Calculated properties

AgScTe2 (P3m1) was studied in HSE06, where its computed smallest direct band-gap energy E_g,dir equals 1.87 eV, its ρ equals 5.77 g/cm3 and its E_compound − E_competing phases equals 28 meV/atom. SrSO4 (strontium sulfate) (Pmn2_1, No. 31) was studied in r2SCAN+rVV10, where its ρ equals 3.56 g/cm3, its E_compound − E_competing phases equals 50 meV/atom and its E_coh equals 5.17 eV per atom. As measured, SrSO4 (celestine, Pnma) has a density of 3.91 g/cm³. CuNiF5 (copper nickel fluoride) (P-1, No. 2) was studied in r2SCAN+U, where its largest local moment equals 1.67 μ_B, its magnetization equals 0.00 T and its unsigned degree of spin polarisation at E_F equals 100 %. BaH3BO4 (R3, No. 146) was studied in r2SCAN+rVV10, where its enthalpy of formation equals -2.03 eV per atom. Within r2SCAN, Ca3Y2Sb4 (calcium yttrium antimonide) (P-3m1, No. 164) is found to have a magnetization M of 0.00 μ_B/atom. Within r2SCAN, Li2CoO2 (lithium cobalt oxide) (Immm, No. 71) is found to have a computed bandgap of 1.00 eV. B2C13N2 (Pc, No. 7) was studied in r2SCAN+rVV10, where its ρ equals 2.29 g/cm3, its E_compound − E_competing phases equals 34 meV/atom and its E_coh equals 7.50 eV per atom. Within r2SCAN+U, CoOsF6 (cobalt osmium fluoride) (R-3, No. 148) is found to have an enthalpy of formation of -2.05 eV per atom. Within r2SCAN, intermetallic LiMg2In (Fm-3m, No. 225) is found to have an enthalpy of formation of -0.21 eV per atom. LiMoF4 (P2/c) was studied in r2SCAN+U, where its largest local moment equals 1.68 μ_B, its magnetization equals 0.00 T and its energy gain of the FM state over the most stable alternative spin configuration equals -11 meV per magnetic atom. Within HSE06, terlinguaite (Hg2OCl) is found to have a computed bandgap of 2.79 eV. Y2Ta3C5 (yttrium tantalum carbide) (R-3m, No. 166) was studied in PBE, where its enthalpy of formation equals -0.53 eV per atom. Within r2SCAN, Li2ZnO2 (R-3m) is found to have a ρ of 3.27 g/cm3, an E_compound − E_competing phases of 155 meV/atom and an E_coh of 3.77 eV per atom. CrNbO4 (Cmmm) was studied in r2SCAN+rVV10, where its largest local moment equals 2.40 μ_B, its magnetization equals 0.00 T and its energy gain of the FM state over the most stable alternative spin configuration equals -5 meV per magnetic atom. Within PBE, intermetallic MgPd (P4/mmm, No. 123) is found to have a ρ of 6.72 g/cm3, an E_coh of 3.33 eV per atom and a density of states at the Fermi energy of 0.32 per eV per atom. UFe2SiC (Cmcm) was studied in r2SCAN, where its cell volume per atom equals 13.6 Å^3/atom. Within PBE, CsLaTiO4 (cesium lanthanum titanium oxide) (P4/nmm, No. 129) is found to have a cell volume per atom of 17.2 Å^3/atom. NaAcRe2O6 (Cmcm) was studied in r2SCAN, where its magnetization M equals 0.00 μ_B/atom. Within r2SCAN, intermetallic LiRhIn2 (Fm-3m, No. 225) is found to have a cell volume per atom of 16.9 Å^3/atom. BiMnO2Cl (Cm, No. 8) was studied in r2SCAN+rVV10, where its cell volume per atom equals 18.1 Å^3/atom. Within r2SCAN+rVV10, Rb2TeS2 (C2/c, No. 15) is found to have an enthalpy of formation of -0.97 eV per atom. MgP4 (magnesium tetraphosphide) (P4_12_12, No. 92) was studied in LAK, where its computed smallest direct band-gap energy E_g,dir equals 2.00 eV. BaGaSi (barium gallium silicide) (P-6m2, No. 187) was studied in r2SCAN, where its magnetization M equals 0.00 μ_B/atom. GdZnPO (R-3m, No. 166) was studied in r2SCAN, where its largest local moment equals 6.85 μ_B, its magnetization equals 0.00 T and its energy gain of the FM state over the most stable alternative spin configuration equals -5 meV per magnetic atom.